First-principles data

Q: What does DFT (r2SCAN) give for N3VW in P3m1, no. 156?
A: The energy of formation is -0.7 eV/atom.

Q: What does DFT (r2SCAN) give for the (101) face of K8O9Pb2 in P1, no. 1?
A: The surface energy is 0.3 J/m2.